formula  case  theory  remark  free-surface segregation energy from a substitutional site in bulk TiSi2 (negative if bound) (antisite atom on the TiN fracture surface) [eV]
Ti substituting for Si at the metastable form of the coincidence interface of C54 TiSi2(001) with N-terminated TiN(111)  one antisite atom per 1.38 nm², matched at 7:19 surface cells, rotated by 4.2°, TiN strained by -3.1% and -3.6%, with a the shortest axis and c the longest  r²SCAN  not checked against measurements; an idealized interface, with no sites tried inside the TiN; the clean interface may be only metastable; the fracture surfaces are metastable; the host has moments that may be an artifact; the conductor would break within itself first  -5.50